Ta2NbWCo12 (I4/mmm) (+1.6% biaxial strain in the (001) plane, other dimensions held) was studied in DFT (PBE), where its DOS near EF (about ±0.4 eV) equals 1.024 states/eV per atom.

Within LAK, monoclinic HfZrN (Pm) ((001)-plane biaxial strain: +1.5%) is found to have a DOS near EF (about ±0.4 eV) of 0.421 states/eV per atom.

orthorhombic Ta2WAl9 (Fmmm) was studied in DFT (PBEsol), where its DOS near EF (about ±0.4 eV) equals 0.291 states/eV per atom.

Within DFT (PBE), PbSi5Ge6 (Pmm2) (remark: doubtful) is found to have a DOS near EF (about ±0.4 eV) of 0.067 states/eV per atom.

TaNbW2 (P2/m) was studied in revPBE, where its DOS near EF (about ±0.4 eV) equals 0.729 states/eV per atom.

Within r2SCAN meta-GGA, tetragonal LuCu4Al8 (I4/mmm) ((001)-plane biaxial strain: +0.5%) is found to have a DOS near EF (about ±0.4 eV) of 0.243 states/eV per atom, a strain energy of 0.474 meV/atom and a ⟨σ∥⟩ (tension positive) of 1.264 GPa.

Within DFT-LDA, In2B4As3P3 (Amm2) is found to have a DOS near EF (about ±0.4 eV) of 0.319 states/eV per atom.

trigonal WNb3S7Se (P3m1) ((0001) in-plane biaxial strain of +1%, no out-of-plane cell relaxation) was studied in optB88-vdW (remark: doubtful), where its DOS near EF (about ±0.4 eV) equals 0.541 states/eV per atom.

orthorhombic Ru4CoNiAl6 (Cmmm) was studied in DFT (PBEsol) (remark: doubtful), where its DOS near EF (about ±0.4 eV) equals 0.520 states/eV per atom and its spin polarisation in the vicinity of the Fermi level equals -11.58 %.

Within DFT-LDA, trigonal Hf2Ta (P3m1) (using the Ti2Ta cell parameters) is found to have a DOS near EF (about ±0.4 eV) of 1.277 states/eV per atom.

cubic MgV4O8 (F-43m) was studied in DFT (PBE), where its DOS near EF (about ±0.4 eV) equals 0.476 states/eV per atom, its spin polarisation in the vicinity of the Fermi level equals 59.48 % and its largest on-site spin moment equals 1.303 μB.

Within r2SCAN meta-GGA, orthorhombic RuV2WO10 (Pmn2_1) ((001)-plane biaxial strain: +3%) (remark: doubtful: the average over energy may be far from the value at the Fermi level itself, and can even change the other way) is found to have a DOS near EF (about ±0.4 eV) of 0.235 states/eV per atom.

Within DFT-LDA, monoclinic ordered PdTe0.5Se1.5 (P2_1) ((010)-plane biaxial strain: -2.25%) is found to have a DOS near EF (about ±0.4 eV) of 0.544 states/eV per atom.

trigonal CrRu4NbN6 (P-3m1) was studied in LAK, where its DOS near EF (about ±0.4 eV) equals 0.516 states/eV per atom, its spin polarisation in the vicinity of the Fermi level equals 48.44 % and its largest on-site spin moment equals 2.787 μB.

Within DFT (PBE), orthorhombic SnC2SiO8 (Immm) (remark: doubtful) is found to have a DOS near EF (about ±0.4 eV) of 0.298 states/eV per atom.

Within DFT (PBE), tetragonal Be12Ni (I4/mmm) (remark: doubtful: the average over energy may be far from the value at the Fermi level itself, and can even change the other way) is found to have a DOS near EF (about ±0.4 eV) of 0.180 states/eV per atom.

Within DFT (PBEsol), tetragonal RuCoAl2 (P4mm) is found to have a DOS near EF (about ±0.4 eV) of 0.602 states/eV per atom.

Within TPSS, tetragonal Ca3Cu2O4Cl2 (I4/mmm) ((001)-plane biaxial strain: -1%) (remark: doubtful) is found to have a DOS near EF (about ±0.4 eV) of 0.140 states/eV per atom.

Within DFT (PBEsol), cubic ZnNi2O4 (Fd-3m) (opposite spins on successive (001) layers) is found to have a DOS near EF (about ±0.4 eV) of 0.599 states/eV per atom, a largest on-site spin moment of 0.708 μB and a total energy minus that of the run with ferromagnetic starting moments of 24.77 meV per Ni atom.

Within DFT (PBEsol), TiZn2 Laves phase (remark: doubtful) is found to have a DOS near EF (about ±0.4 eV) of 1.091 states/eV per atom.

rhombohedral GeSi6C6Sn (R3m) (under uniaxial strain of +2% in the [11-20] direction, other dimensions fixed) was studied in DFT (PBE), where its DOS near EF (about ±0.4 eV) equals 0.120 states/eV per atom, its strain energy equals 4.341 meV/atom and its σ_uniaxial (tensile > 0) equals 5.689 GPa.

trigonal Hf3Nb2Se8Te2 (P3m1) (using the Hf3V2Se8Te2 cell parameters) was studied in PBE+D3(BJ), where its DOS near EF (about ±0.4 eV) equals 0.413 states/eV per atom.

Within r2SCAN+rVV10, monoclinic V3Hf2Ta3C8 (Pm) ((100) in-plane biaxial strain of +3%, no out-of-plane cell relaxation) is found to have a DOS near EF (about ±0.4 eV) of 0.474 states/eV per atom.

Within DFT (PBE), FePt2Ni9 (Cmmm) is found to have a DOS near EF (about ±0.4 eV) of 1.287 states/eV per atom, a spin polarisation in the vicinity of the Fermi level of -56.03 % and a largest on-site spin moment of 2.920 μB.